Computed values

[HSE06] RbMg4Sb3 (R-3m): calculated widest gap in the density of states around E_F = 1.172 eV, calculated HOMO-LUMO energy gap ΔE_HL = 1.172 eV
[N12-SX] ZnYCsTe3 (Cmcm, orthorhombic), Hf-for-Y substitution, 1 of 6 replaced: calculated widest gap in the density of states around E_F = 1.506 eV, calculated HOMO-LUMO energy gap ΔE_HL = 0.532 eV, net magnetic moment of the simulation cell (spin only) = 1 μB, maximum spin magnetic moment on a single atom = 0.379 μB